formula, symmetry, system, theory, remark, result
Al₇Co₅, #38, +1.5% [100]/[010] shear strain, HISS, "doubtful: the cells may be in different spin or electronic states, so their differences needn't come from the stated change", density of states within about 0.4 eV of the Fermi level 0.225 states/eV per atom; spin polarisation near the Fermi level -13.14 %; largest spin moment on one atom 1.613 μB
CdHgMg₂Se₄, #156, -, PBE0, -, calculated band gap 2.2 eV
BeCd₇S₆Se₂, #156, "biaxial ε_∥ = +1%, (11-20) plane", DFT (PBEsol), -, "hole mass (harmonic mean over directions) 0.383 m_e; energy relative to the unstrained cell 1.181 meV/atom; mean in-plane stress, positive in tension 0.881 GPa"
CuPTe3, P42/mnm, "-2.25% biaxial strain in the (001) plane, other dimensions held", DFT (PBEsol), -, calculated band gap 0.0 eV
Ga₂TeSe₂, #1, "biaxial ε_∥ = +2.4%, (001) plane", HSE06 hybrid DFT, -, calculated smallest direct gap 1.967 eV
Au₂Rh₂Ca₄CN, #139, keeping the Sr₄Rh₂Au₂CN lattice, r2SCAN meta-GGA, -, elastic constant C33 256.8 GPa; elastic constant C44 14.03 GPa; Poisson's ratio (Hill average) 0.246; longitudinal speed of sound in a polycrystal 3.723 km/s; transverse speed of sound in a polycrystal 2.159 km/s; elastic Debye temperature 253.2 K
BiSb₃SeTe₅, -, "2D slab, +2% in-plane uniaxial strain perpendicular to the shortest lattice vector", DFT-LDA, -, calculated smallest direct gap 0.899 eV
GaNiAgTi, #216, -, HSE06 hybrid DFT, -, density of states within about 0.2 eV of the Fermi level 0.337 states/eV per atom; mean Fermi velocity 5.171 10⁵ m/s
Ni₃Rh₄, #8, -, SevenNet-0 (machine-learned potential), -, formation energy 0.1 eV/atom
Au₂Pt₃Ti, #65, -, BEEF-vdW, -, volume 17 Å³/atom
NaAuH2S2, Pm, -, DFT (PBEsol), -, formation energy -0.3 eV/atom
LaCdPO, R-3m, -, DFT (PBEsol), -, formation energy -1.8 eV/atom